Relaxed structures from a DFT study of SiH2Cl adsorbed on Si-terminated CoSi2(111) precovered with 5.4 Co per nm²

They can include metastable forms and reference structures, such as a clean host or a free molecule. Learned potentials proposed many of the starting structures, and made any amorphous part.

A slab (ClCo42H2Si73), relaxed in rev-vdW-DF2 with the first 54 atoms held:
118
Lattice="11.3475 0 0 -5.6737 9.8272 0 0 0 27.5" pbc="T T F"
Si 0 2.184 6
Si 3.783 2.184 6
Si 7.565 2.184 6
Si -1.891 5.46 6
Si 1.891 5.46 6
Si 5.674 5.46 6
Si -3.782 8.735 6
Si 0 8.735 6
Si 3.783 8.735 6
Co 1.891 1.092 6.772
Co 5.674 1.092 6.772
Co 9.456 1.092 6.772
Co 0 4.368 6.772
Co 3.783 4.368 6.772
Co 7.565 4.368 6.772
Co -1.891 7.643 6.772
Co 1.891 7.643 6.772
Co 5.674 7.643 6.772
Si 0 0 7.544
Si 3.783 0 7.544
Si 7.565 0 7.544
Si -1.891 3.276 7.544
Si 1.891 3.276 7.544
Si 5.674 3.276 7.544
Si -3.783 6.552 7.544
Si 0 6.552 7.544
Si 3.783 6.552 7.544
Si 1.891 1.092 9.088
Si 5.674 1.092 9.088
Si 9.456 1.092 9.088
Si 0 4.368 9.088
Si 3.783 4.368 9.088
Si 7.565 4.368 9.088
Si -1.891 7.643 9.088
Si 1.891 7.643 9.088
Si 5.674 7.643 9.088
Co 0 0 9.861
Co 3.783 0 9.861
Co 7.565 0 9.861
Co -1.891 3.276 9.861
Co 1.891 3.276 9.861
Co 5.674 3.276 9.861
Co -3.783 6.552 9.861
Co 0 6.552 9.861
Co 3.783 6.552 9.861
Si 0 2.184 10.633
Si 3.783 2.184 10.633
Si 7.565 2.184 10.633
Si -1.891 5.46 10.633
Si 1.891 5.46 10.633
Si 5.674 5.46 10.633
Si -3.782 8.735 10.633
Si 0 8.735 10.633
Si 3.783 8.735 10.633
Si -1.867 3.262 12.191
Si 1.914 3.255 12.173
Si 5.694 3.262 12.19
Si -3.76 6.541 12.189
Si 0.018 6.535 12.177
Si 3.811 6.536 12.177
Si -5.644 9.817 12.17
Si -1.875 9.816 12.171
Si 1.915 9.819 12.178
Co 1.912 5.431 12.935
Co 0.005 8.731 12.933
Co 3.819 8.733 12.934
Co 0.029 2.166 12.96
Co 3.793 2.164 12.96
Co 7.584 2.172 12.959
Co 5.694 5.45 12.957
Co -1.872 5.45 12.957
Co -3.761 8.733 12.96
Si 0.006 4.36 13.748
Si 3.811 4.36 13.748
Si 7.583 4.359 13.727
Si 1.908 7.632 13.688
Si 1.908 1.079 13.78
Si 5.699 1.087 13.752
Si 9.466 1.089 13.752
Si -1.874 7.625 13.754
Si 5.693 7.625 13.753
Si 0.059 2.149 15.193
Si 3.762 2.152 15.193
Si 1.913 5.467 15.181
Si 0.052 8.709 15.172
Si 3.769 8.705 15.171
Si -3.765 8.761 15.194
Si 7.586 2.152 15.265
Si -1.848 5.463 15.263
Si 5.675 5.463 15.264
Co 7.589 4.358 16.039
Co 1.914 7.624 16.011
Co 5.689 1.048 16.079
Co 9.485 1.045 16.079
Co 0.045 4.364 16.07
Co 3.781 4.366 16.072
Co -1.842 7.656 16.083
Co 5.665 7.657 16.085
Co 1.911 1.071 16.164
Si 7.585 0.056 16.773
Si 5.749 3.304 16.779
Si 9.421 3.302 16.777
Si -0.049 6.497 16.816
Si 3.872 6.497 16.816
Si 7.583 6.479 16.769
Si 1.913 3.268 17.124
Si -5.663 9.811 17.204
Si -1.855 9.809 17.207
Co -0.066 2.221 17.39
Co 3.889 2.218 17.387
Co -3.76 8.629 17.392
Co 1.911 5.518 17.496
Co 0.084 8.674 17.503
Co 3.743 8.678 17.504
Si 1.913 7.703 18.4
H 3.208 8.532 19.049
H 0.619 8.534 19.05
Cl 1.914 6.037 19.812

A slab (ClCo42H2Si73), relaxed in rev-vdW-DF2 with the first 54 atoms held:
118
Lattice="11.3475 0 0 -5.6737 9.8272 0 0 0 27.5" pbc="T T F"
Si 0 2.184 6
Si 3.783 2.184 6
Si 7.565 2.184 6
Si -1.891 5.46 6
Si 1.891 5.46 6
Si 5.674 5.46 6
Si -3.782 8.735 6
Si 0 8.735 6
Si 3.783 8.735 6
Co 1.891 1.092 6.772
Co 5.674 1.092 6.772
Co 9.456 1.092 6.772
Co 0 4.368 6.772
Co 3.783 4.368 6.772
Co 7.565 4.368 6.772
Co -1.891 7.643 6.772
Co 1.891 7.643 6.772
Co 5.674 7.643 6.772
Si 0 0 7.544
Si 3.783 0 7.544
Si 7.565 0 7.544
Si -1.891 3.276 7.544
Si 1.891 3.276 7.544
Si 5.674 3.276 7.544
Si -3.783 6.552 7.544
Si 0 6.552 7.544
Si 3.783 6.552 7.544
Si 1.891 1.092 9.088
Si 5.674 1.092 9.088
Si 9.456 1.092 9.088
Si 0 4.368 9.088
Si 3.783 4.368 9.088
Si 7.565 4.368 9.088
Si -1.891 7.643 9.088
Si 1.891 7.643 9.088
Si 5.674 7.643 9.088
Co 0 0 9.861
Co 3.783 0 9.861
Co 7.565 0 9.861
Co -1.891 3.276 9.861
Co 1.891 3.276 9.861
Co 5.674 3.276 9.861
Co -3.783 6.552 9.861
Co 0 6.552 9.861
Co 3.783 6.552 9.861
Si 0 2.184 10.633
Si 3.783 2.184 10.633
Si 7.565 2.184 10.633
Si -1.891 5.46 10.633
Si 1.891 5.46 10.633
Si 5.674 5.46 10.633
Si -3.782 8.735 10.633
Si 0 8.735 10.633
Si 3.783 8.735 10.633
Si -1.873 3.266 12.188
Si 1.914 3.252 12.176
Si 5.704 3.265 12.191
Si -3.757 6.529 12.189
Si 0.018 6.534 12.179
Si 3.811 6.533 12.181
Si -5.642 9.819 12.176
Si -1.876 9.818 12.175
Si 1.913 9.819 12.179
Co 0.016 2.174 12.949
Co 1.91 5.429 12.931
Co -3.762 8.718 12.948
Co 0.006 8.729 12.93
Co 3.817 8.731 12.928
Co 3.808 2.174 12.953
Co 7.586 2.171 12.962
Co -1.868 5.448 12.967
Co 5.694 5.446 12.963
Si 1.911 1.08 13.722
Si 1.907 7.631 13.685
Si 5.701 1.087 13.758
Si 9.465 1.091 13.757
Si 0.004 4.356 13.764
Si 3.813 4.359 13.758
Si 7.584 4.356 13.768
Si -1.878 7.621 13.761
Si 5.697 7.619 13.755
Si 0.034 2.159 15.197
Si 3.8 2.17 15.206
Si 1.914 5.474 15.159
Si -3.765 8.737 15.195
Si 0.043 8.708 15.16
Si 3.777 8.703 15.154
Si 7.589 2.163 15.283
Si -1.861 5.447 15.29
Si 5.694 5.446 15.287
Co 1.921 1.08 16.046
Co 1.913 7.628 15.979
Co 5.695 1.073 16.085
Co 9.486 1.077 16.087
Co 0.031 4.338 16.098
Co 3.799 4.354 16.088
Co 7.593 4.351 16.093
Co -1.88 7.639 16.093
Co 5.7 7.632 16.083
Si 5.729 3.282 16.823
Si 9.448 3.277 16.845
Si -0.048 6.497 16.844
Si 7.583 6.5 16.844
Si 7.588 0.069 16.859
Si 3.876 6.498 16.853
Si 5.635 9.773 16.915
Si 1.917 3.331 16.994
Si -1.807 9.774 16.988
Co 1.914 5.535 17.394
Co 0.102 8.677 17.393
Co 3.732 8.679 17.388
Co 0.061 2.15 17.524
Co 3.794 2.155 17.505
Co -3.754 8.758 17.523
Si 1.843 1.033 18.423
H 0.452 1.717 19.073
H -3.94 9.317 19.072
Cl 3.276 1.864 19.844

A slab (ClCo42H2Si73), relaxed in rev-vdW-DF2 with the first 54 atoms held:
118
Lattice="11.3475 0 0 -5.6737 9.8272 0 0 0 27.5" pbc="T T F"
Si 0 2.184 6
Si 3.783 2.184 6
Si 7.565 2.184 6
Si -1.891 5.46 6
Si 1.891 5.46 6
Si 5.674 5.46 6
Si -3.782 8.735 6
Si 0 8.735 6
Si 3.783 8.735 6
Co 1.891 1.092 6.772
Co 5.674 1.092 6.772
Co 9.456 1.092 6.772
Co 0 4.368 6.772
Co 3.783 4.368 6.772
Co 7.565 4.368 6.772
Co -1.891 7.643 6.772
Co 1.891 7.643 6.772
Co 5.674 7.643 6.772
Si 0 0 7.544
Si 3.783 0 7.544
Si 7.565 0 7.544
Si -1.891 3.276 7.544
Si 1.891 3.276 7.544
Si 5.674 3.276 7.544
Si -3.783 6.552 7.544
Si 0 6.552 7.544
Si 3.783 6.552 7.544
Si 1.891 1.092 9.088
Si 5.674 1.092 9.088
Si 9.456 1.092 9.088
Si 0 4.368 9.088
Si 3.783 4.368 9.088
Si 7.565 4.368 9.088
Si -1.891 7.643 9.088
Si 1.891 7.643 9.088
Si 5.674 7.643 9.088
Co 0 0 9.861
Co 3.783 0 9.861
Co 7.565 0 9.861
Co -1.891 3.276 9.861
Co 1.891 3.276 9.861
Co 5.674 3.276 9.861
Co -3.783 6.552 9.861
Co 0 6.552 9.861
Co 3.783 6.552 9.861
Si 0 2.184 10.633
Si 3.783 2.184 10.633
Si 7.565 2.184 10.633
Si -1.891 5.46 10.633
Si 1.891 5.46 10.633
Si 5.674 5.46 10.633
Si -3.782 8.735 10.633
Si 0 8.735 10.633
Si 3.783 8.735 10.633
Si -1.87 3.258 12.187
Si 1.907 3.257 12.172
Si 5.695 3.263 12.19
Si -3.759 6.534 12.188
Si 0.021 6.534 12.178
Si 3.807 6.541 12.178
Si -5.645 9.814 12.172
Si -1.877 9.815 12.176
Si 1.918 9.818 12.178
Co 1.914 5.436 12.935
Co 0.015 8.73 12.929
Co 3.817 8.731 12.941
Co 0.02 2.164 12.956
Co 3.786 2.171 12.953
Co 7.588 2.169 12.958
Co -1.867 5.44 12.954
Co 5.691 5.454 12.956
Co -3.767 8.725 12.961
Si 5.698 1.089 13.746
Si 3.816 4.364 13.744
Si 7.579 4.355 13.732
Si -1.873 7.618 13.733
Si 1.903 7.638 13.716
Si 1.901 1.073 13.768
Si 9.46 1.088 13.767
Si 0.011 4.359 13.753
Si 5.697 7.625 13.761
Si 0.025 2.161 15.189
Si 3.768 2.166 15.178
Si 1.926 5.476 15.166
Si -3.736 8.739 15.211
Si 0.023 8.718 15.177
Si 3.77 8.716 15.173
Si 7.6 2.134 15.277
Si -1.844 5.434 15.265
Si 5.67 5.468 15.264
Co 7.585 4.347 16.038
Co 1.887 7.649 16.031
Co 1.872 1.052 16.126
Co 5.708 1.056 16.062
Co 9.474 1.056 16.116
Co 0.045 4.355 16.082
Co 3.804 4.378 16.072
Co -1.842 7.601 16.072
Co 5.701 7.673 16.096
Si 3.801 0.038 16.845
Si 5.758 3.293 16.791
Si 9.425 3.304 16.793
Si 0.022 6.498 16.804
Si 3.845 6.533 16.826
Si 7.541 6.453 16.756
Si 7.557 0.035 16.902
Si 1.902 3.256 17.111
Si -5.599 9.774 17.304
Co -0.058 2.188 17.396
Co 3.872 2.236 17.371
Co 1.932 5.477 17.404
Co 3.773 8.721 17.397
Co -3.682 8.563 17.522
Co -0.002 8.654 17.527
Si -1.846 7.763 18.475
H -3.157 8.693 19.058
H -0.605 8.737 19.059
Cl -1.82 6.173 19.816
